Calculated properties

1. stibnite Sb₂S₃ (Pnma), substitutional Sn impurity at the S site, Wyckoff position 4c, coordinated by 3 Sb at an average distance of 2.75 Å: DD-RSH-CAM minimum Sn–S interatomic distance in charge state +6 2.47 Å, off-center displacement of Sn (charge state +6) 0.72 Å, minimum Sn–S interatomic distance in charge state +4 2.54 Å, off-center displacement of Sn (charge state +4) 1.57 Å, minimum Sn–S interatomic distance in charge state +2 2.49 Å, off-center displacement of Sn (charge state +2) 1.44 Å